Simulation summary

Compound, Symmetry, Functional, Remark, Enthalpy of formation [eV per atom]
InAuPd2Sc4, "R-3m, no. 166", r2SCAN+SOC, doubtful: it includes the strain energy of another functional's geometry, -0.82
CoYSi, "P4/nmm, no. 129", LDA, doubtful: it includes the strain energy of another functional's geometry, -0.84
BiInTe2, "R-3m, no. 166", vdW-DF-cx, doubtful: it includes the strain energy of another functional's geometry, -0.24
FrYO2, P63/mmc, r2SCAN+D3(BJ), -, -2.86
C14 Cr2Ti, -, vdW-DF2, doubtful: it includes the strain energy of another functional's geometry, -0.06
FeCaO2Br, "C2/m, no. 12", r2SCAN, -, -2.23
YGeBi, "Cmcm, no. 63", r2SCAN, -, -0.66
Sn2La2Sr, "P4/mbm, no. 127", MACE-MPA-0 (machine-learned potential), -, -0.67